First-principles data

Ti6Ga3C2 (P6_3/mcm) | r2SCAN meta-GGA | ρ 5.34 g/cm³ | energy of cohesion 5.34 eV/atom | density of states at the Fermi level 0.554 per eV per atom
F-43m AlSb(110) on P42/mnm SnO2(110) | r2SCAN+rVV10 | interface separation energy 1.27 J m-2 | shortest film–substrate distance 1.78 Å | interface dipole potential step ΔV -1.47 eV
rock-salt ThP(100)/orthorhombic Ba5Sb4(100) | r2SCAN+rVV10 (remark: this method failed a lab check: work of separation) | interface separation energy 0.898 J m-2
γ′-Cu3Al(100)/B2 YAg(111) | r2SCAN+rVV10 | interface separation energy 2.49 J m-2 | shortest film–substrate distance 2.60 Å | contact potential difference (CPD) 1.54 eV
rock-salt NaH(100) covered by hexagonal PtSb(10-10) | r2SCAN+rVV10 with HSE06 band edges (remark: this method failed a lab check: a barrier's change between two metals on one substrate) | ΦBn 3.92 eV | ΦBp 0.971 eV
tetragonal HgCdTe2(100) [zincblende (110)]/orthorhombic Sc2Te3(001) | r2SCAN+rVV10 | interface separation energy 0.343 J m-2 | shortest film–substrate distance 2.90 Å | interface dipole potential step ΔV -0.240 eV
hexagonal InN(10-10)/orthorhombic PbZrO3(011), coincidence cell 3 | r2SCAN+rVV10 | interface separation energy 1.80 J m-2 | shortest film–substrate distance 2.09 Å | interface dipole potential step ΔV -0.386 eV
rhombohedral Ge4As2Te7(0001)/rhombohedral MgB9N(10-11) | r2SCAN+rVV10 | interface separation energy 1.23 J m-2 | shortest film–substrate distance 2.30 Å | interface dipole potential step ΔV -0.349 eV
Pt(001) bonded to In2O3(110) (bixbyite structure) | r2SCAN+rVV10 with HSE06 band edges | ΦBn 0.240 eV
hexagonal Ru(0001)/hexagonal Si3N4(10-10) | r2SCAN+rVV10 (remark: this method failed a lab check: work of separation) | interface separation energy 2.77 J m-2
ε-GaSe(0001)/hexagonal WSe2(0001) | r2SCAN+rVV10 | interface separation energy 0.256 J m-2 | shortest film–substrate distance 3.65 Å | interface dipole potential step ΔV -0.00576 eV
YPa2C3 (I4/mmm) | r2SCAN meta-GGA | mean atomic volume 16.5 A^3/atom